First-principles data

Within r²SCAN+rVV10, the band of the Hf-Cl stretch of Cl bonded to Hf (2 modes per cell) at the reacting site after the step O-H* + HfCl4 → O-HfCl3* + HCl on Si(100)-2×1 saturated with one OH and one H per dimer (OH groups aligned on one side of the row) (slab model with a cell area of 1.2 nm²) (remark: the product may have lower forms) is found to have an average length of the stretching bonds of 2.345 Å, a bond-projected interatomic force constant in Cartesian coordinates of 13.1 eV/Å² and a weight of the assigned motion in the band of 79 %. The band of the Si-O stretch of OH bonded to Si (mixed with the motion of the slab's own bonds; the higher in wavenumber of 2 such; one mode per cell) at the reacting site after the step O-SiH3* + H2O → O-SiH2(OH)* + H2 (earlier: SiH3(NiPr2) binds at O-H and loses NiPr2 as HNiPr2) on α-cristobalite SiO2(101) with 4.9 single silanols per nm² (1.6 nm² cell) was studied in rev-vdW-DF2 (remark: the product may have lower forms), where its average length of the stretching bonds equals 1.630 Å. Within rev-vdW-DF2, the band of the antisymmetric Si-N stretch of NH bonded to two Si (mixed with the bend of NH bonded to two Si; one mode per cell) on amorphous Si3N4 with 4.3 F and 4.3 NH per nm² (slab model with a cell area of 1.2 nm²) (remark: one small patch, and a learned potential made the glass) is found to have an average length of the stretching bonds of 1.696 Å. The band of the O-H stretch of hydrogen-bonded OH bonded to two Hf (the lower in wavenumber of 2 such; one mode per cell) at the reacting site after the step O-H* + SiMe3(NMe2) → O-SiMe3* + HNMe2 on (001) facet of monoclinic HfO$_{2}$ hydroxylated to 7.6 bridging OH sites per nm² (slab model with a cell area of 1.1 nm²) was studied in DFT (PBEsol) (remark: the product may have lower forms), where its average length of the stretching bonds equals 1.014 Å.